Calculations on the reaction Si2H6(g) → SiH3* + SiH3* (dissociative adsorption) at the two atoms of one dimer (bare Ge and bare Ge) on otherwise H-terminated Si0.75Ge0.25(001)-(2×1), coherently strained to Si (−1.0% strain) (slab model with a 2.36 nm² lateral cell) with r2SCAN+rVV10 (remark: one random arrangement of the alloy) yield a final-state Si–Ge bond length (shorter of the two bonds formed) of 2.37 angstrom and a length of the longer of the two newly formed Si–Ge bonds in the product of 2.37 angstrom.
Calculations on the reaction SiH3* + H* → SiH2* + H2(g) (elimination from an adsorbed fragment; the group's H leaves with the other site's H, and its Si atom bonds to that site) at neighbouring atoms of two dimers in one row (Ge-SiH3 and Ge-H) on 2×1-reconstructed Si(001), otherwise H-terminated (slab model with a 2.36 nm² lateral cell) with r2SCAN+rVV10 yield a d(Si-Ge) of the new bond, product of 2.45 angstrom.
With r2SCAN+rVV10, we obtain for the reaction SiH2I2(g) → SiH2I* + I* (dissociative adsorption) at the two atoms of one dimer (bare Ge and bare Ge) on otherwise H-covered Ge(001)-2×1 (2.56 nm² cell) a d(Si-Ge) of the new bond, product of 2.37 angstrom and a d(I-Ge) of the new bond, product of 2.56 angstrom.